According to DFT (r2SCAN), Ag2CuVO4 [Cc, no. 9] has a mean atomic volume of 13.3 Å³ per atom.